Computed values

At the DFT-r2SCAN level, YNaGe2S4 (space group #10) shows an electron effective mass of 0.60 electron masses.

According to WC, the potassium lanthanum arsenide KLaAs (space group #44) (at 6 gigapascals) has a density of states within about 0.2 eV of the Fermi level of 0.578 states/eV per atom.

At the DFT-PBEsol level, the magnesium lithium lead sulfide MgLi2PbS4 (space group #121) shows a lowest optical phonon at the zone centre (negative if imaginary) of 89.45 cm⁻¹.

According to rVV10, the Mg-Cd-Hf-Co compound Mg3CdHf4Co6 (space group #6) has a density of states within about 0.4 eV of the Fermi level of 0.848 states/eV per atom.

At the GAM level, C3H5N9 (space group #2) (at 3 gigapascals) (remark: doubtful) shows a hole mass (harmonic mean over directions) of 4.741 m_e.

At the OFR2 level, Al2Zr2TeSe (space group P4mm) (+2% biaxial strain in the (110) plane) (remark: doubtful) shows a refractive index at 589 nm of 2.703.

According to DFT-PBEsol, UAgGa (space group P63/mmc) has a density of states within about 0.2 eV of the Fermi level of 1.380 states/eV per atom, a spin polarisation near the Fermi level of 50.04 % and a largest spin moment on one atom of 2.205 μB.

According to DFT-r2SCAN, Zr6Ge2N (space group #162) has a density of states within about 0.2 eV of the Fermi level of 0.723 states/eV per atom.

At the DFT-HSE06 level, GeSb4S7 (space group #164) (+0.75% biaxial strain parallel to (0001)) shows a theoretical band gap of 0.78 eV.

According to DFT-HSE06, the strontium zirconium niobium oxide Sr2ZrNbO6 (space group #225) has a theoretical band gap of 0.00 eV.

According to EAM (force field), Ti2Ta5 (space group I4/mmm) (-1.2% biaxial strain in the (100) plane) has an energy relative to the unstrained cell of 2.628 meV/atom and a mean in-plane stress, positive in tension of -1.941 GPa.

At the r2SCAN+D3(BJ)-ATM level, TiNb3Ga4 (space group Pmm2) shows a density of states within about 0.2 eV of the Fermi level of 0.382 states/eV per atom.